First-principles data

formula, space group, system, method, remark, substitution energy [eV]
Sb2Se2Te, No. 166, "Li on the Sb site, substitution level 1/26", HSE06, doubtful: it includes the strain energy of another functional's geometry, -0.92
Ti-Co-Ni-Al compound TiCo2Ni3Al4, No. 99, "Zn on the Al site (site 3 of 4), substitution level 1/16", PET-OMat-S (machine-learned potential), -, 0.77